DFT results

Formula, Space group, System, Method, Remark, CBM effective mass [m₀]
ordered W0.25Mo0.75S2, "Imm2, no. 44", -1.2% biaxial strain in the (010) plane, PBE+D3(BJ), doubtful, 0.53